Computed values

formula	symmetry	theory	remark	formation energy [eV per atom]
Sr2K2AsPO8	Amm2	r2SCAN	-	-2.56
LiTaRuGe	F-43m	PBEsol	-	-0.42
CdZn5STe3Se2	Cm	AM05	-	-0.50
V4Si3GeS4	I-42m	SCAN	doubtful: it includes the strain energy of another functional's geometry	-0.51
HfSi2GeO8	Cmm2	revTPSS	doubtful: it includes the strain energy of another functional's geometry	-2.55
HfPdCuGa	F-43m	MACE-MPA-0 (machine-learned potential)	-	-0.51
ordered NiGa0.5Al0.5	P6_3/mmc	AM05	doubtful: it includes the strain energy of another functional's geometry	-0.48
MgLa2SnO6	R-3	SOGGA	-	-2.86
ordered KZnP0.5As0.5	P-6m2	WC	-	-0.44
CsMg2Cd2P3	R-3m	PBEsol	-	-0.45
LaLuScAu3	I4/mmm	r2SCAN+SOC	doubtful: it includes the strain energy of another functional's geometry	-0.90
InAl2PBi2	P3m1	WC	doubtful: it includes the strain energy of another functional's geometry	0.04
Cs3LaY2S6	Cm	PBEsol	-	-1.90
ScAgS2	P3m1	SOGGA	doubtful: it includes the strain energy of another functional's geometry	-1.20
HfAuAl	P-6m2	PBEsol	-	-0.59
TiSiC2	P63mc	PBEsol	-	-0.10
AgHfVO5	C2/c	r2SCAN	doubtful: it relaxed to a cell whose proportions differ from the given one's by over 8%	-2.55
Sr3Se2Te	P-3m1	PBEsol+D3	-	-1.96
TiNiIrSn	I-4m2	HSE06	-	-0.72
ScIn4N5	I-4m2	r2SCAN	-	-0.44
Nb4AlSiC2	P-6m2	vdW-DF3-opt1	doubtful: it includes the strain energy of another functional's geometry	-0.61
PdCu2In	P4/mmm	MACE-MPA-0 (machine-learned potential)	-	-0.20
InGa5N6	P31m	PBEsol	-	-0.47
W3Ta	Pm-3n	OFR2	-	0.12